Simulation summary

1. CsLiTiF6 (P312), (11-20) surface, 10.6 Å film: DFT-PBEsol calculated band gap 2.53 eV
2. LaCuCoP2 (I-4m2): rMS-RPBEl (remark: doubtful: it includes the strain energy of another functional's geometry) energy of formation -0.77 eV/atom
3. trigonal ordered ZnSe₀.₂₅Te₀.₇₅ (P3m1): DFT-PBEsol energy of formation -0.44 eV/atom
4. wurtzite zinc monosulfide, nickel incorporated on the zinc sublattice (NiZn), on 1 of 18 sublattice sites: DFT (LDA) net spin moment of the cell 2 μB, largest spin moment on one atom 1.167 μB
5. tetragonal Nb₄W₅ (I4/mmm): DFT-r2SCAN density of states within about 0.4 eV of the Fermi level 0.621 states/eV per atom
6. Nb₂Cu, thin (001)-oriented layer, thickness ≈ 9 Å, Cr substituted for the outermost Nb: DFT-PBEsol net moment 0.59 μB/atom
7. orthorhombic ordered Sn₀.₇₅Si₀.₂₅O₂ (Immm): DFT-PBEsol mean electronic relative permittivity 4.364, long-wavelength refractive index (mean over directions) 2.089
8. cesium sodium iron chloride double perovskite (Fm3̄m), (110) facet, 7.3 Å thick layer: SevenNet-0 (machine-learned potential) surface energy 0.18 J/m2
9. Co6BSn2 (Fm-3m), (111) surface, 4.3 Å film: DFT-HSE06 calculated band gap 0.00 eV
10. rhombohedral Ti₂FeCoSb₂ (R3m), (112̄0) facet, 8.2 Å thick layer: DFT-PBEsol (remark: doubtful: the smearing may have much effect on the result) net moment 0.16 μB/atom
11. tetragonal Ca₅Zn₄Ge (P4/mmm), (110) facet, 7.6 Å thick layer: r²SCAN+SOC (remark: doubtful: it includes the strain energy of another functional's geometry) surface energy 0.75 J/m2
12. cubic YNp₃Sb₄ (Pm3̄m): PBEsol+SOC net moment 1.30 μB/atom
13. aluminium trichloride (AlCl₃), zinc incorporated on the aluminum sublattice (ZnAl) in a sheet, on 1 of 8 sublattice sites: DFT (LDA) (remark: doubtful: it includes the strain energy of another functional's geometry) substitution energy 3.98 eV
14. CaPdGe (P21/c): DFT-PBEsol bulk modulus 67 GPa
15. Au2GaSb (I-42d), (110) surface, 6.4 Å film: DFT-PBEsol (remark: doubtful: the cell's symmetry or starting geometry may have kept it from a lower structure) surface energy 0.47 J/m2
16. rhombohedral Sc₈P₃Te₃S (R3̄m), neutral tellurium on the scandium site (TeSc) (5-fold site), supercell of 30 atoms: SCAN+rVV10 density of states within about 0.4 eV of the Fermi level 0.418 states/eV per atom